DFT results

Compound  Space group  Functional  Average volume per atom [Å³ per atom]
YScIn2N4  I-4m2  GGA-PBEsol  13
trigonal GaAl<sub>5</sub>  P-3m1, #164  PET-OMat-S (machine-learned potential)  17
Ca3Sn2PbHg3O6Cl6  Cm  MACE-MPA-0 (machine-learned potential)  21
cubic NH<sub>4</sub>At  P-43m, #215  r²SCAN  15
monoclinic VAs<sub>4</sub>  C2/c, #15  r²SCAN  19
monoclinic Ba<sub>2</sub>Sr<sub>4</sub>N<sub>3</sub>H<sub>3</sub>  C2/m, #12  HSE  21
tetragonal La<sub>5</sub>YAg<sub>4</sub>  P4/mmm, #123  GGA-PBEsol  28
orthorhombic Lu<sub>3</sub>ScCS<sub>3</sub>  Amm2, #38  r²SCAN  18
Hf2CuZn6  P-3m1  GGA-PBEsol  15
tetragonal Pt<sub>8</sub>Ni  I4/mmm, #139  GGA-PBEsol  15
Mn12Ge2SnSi  Fm-3  SevenNet-0 (machine-learned potential)  12
orthorhombic Co<sub>2</sub>WGe<sub>2</sub>  Fmmm, #69  LDA  13
spinel tin nitride  Fd-3m, #227  GGA-PBEsol  13
Y3Sc3RhPb2  P-62m  GGA-PBEsol  25
monoclinic La<sub>8</sub>Te<sub>3</sub>S<sub>9</sub>  C2, #5  HSE  33
orthorhombic K<sub>2</sub>HfH<sub>2</sub>F<sub>4</sub>  Amm2, #38  LDA  12